First-principles data

Calculations on slip by 1/3[1̄21̄0] on the (101̄0) plane in zinc(II) oxide in No. 186 (between atomic planes 1.83 Å apart, under 3% compressive strain along the plane's normal, counting the work against that constant stress) with r2SCAN (remark: not checked against measurements) yield an unstable SFE with out-of-plane relaxation only of 1191 mJ/m², a normalised shear displacement at the peak of the γ-line, out-of-plane relaxation only of 0.5 and a theoretical shear strength from the maximum slope of the γ-surface slip path, with relaxation only perpendicular to the slip plane of 12.61 GPa.
Calculations on the gas-phase ion-pair formation e⁻ + Cu(acac)(PF3) → Cu(acac)⁺ + PF3⁻ + e⁻ (acac: acetylacetonato) with r²SCAN-D4//ωB97X-D3(BJ) (remark: not checked against measurements; the double hybrid and the other functionals disagree) yield a thermochemical threshold Eth(0 K) of 9.25 eV.
Calculations on an O atom (bonded to 2 In and 2 Zn; 2.97 Å from the defect) at interstitial H (charge -1; as a hydroxyl; nearest metals Zn at 2.3 Å, Zn at 2.5 Å, In at 2.6 Å, In at 2.6 Å and In at 2.9 Å) in amorphous In-Ga-Zn oxide (In:Ga:Zn = 3:1:2) with r2SCAN (remark: not checked against measurements; a learned potential made the glass; it may ionize in a larger cell; metals trap two of the electrons, and in HSE06 such forms are almost never as stable as charge +1; without the cell's charged background, about 0.2 eV higher per unit of positive charge; with the core hole its sign may differ) yield an initial-state oxygen 1s core-electron binding energy minus its mean value in the film without defects of -0.10 eV and an initial-state chemical shift of the O 1s XPS binding energy from the same atom's defect-free value of -0.07 eV.
With RPBE//rev-vdW-DF2, we obtain for cyclo[CH2CH2CH2CH2CH2CH2CHCH] adsorbed on Cu(111) (remark: the same calculation in rev-vdW-DF2 missed its lab check) an Ead (negative = bound) of 0.32 eV and an E_form using CH₄ gas and H₂ gas as references of 8.39 eV.